At the r2SCAN+rVV10 level, the reaction TiCl4 → TiCl3* + Cl* (dissociative adsorption) on clean (111) surface of Pd (surface cell area 1.05 nm²) (remark: r2SCAN+rVV10's magnetism here may be an artefact) shows a Bader partial charge of the reacting palladium atom at the transition state of -0.04 e, a Bader partial charge of the reacting titanium atom at the transition state of 1.81 e and a Bader partial charge of the reacting chlorine atom at the transition state of -0.50 e.